First-principles data

Y2TlTe in Cmcm, elements: metals by r2SCANh → lowest formation energy of an A_B + B_A antisite defect pair 0.63 eV
NbFe6Ge6 in P6/mmm by DFT-r2SCAN → lowest formation energy of an A_B + B_A antisite defect pair 2.36 eV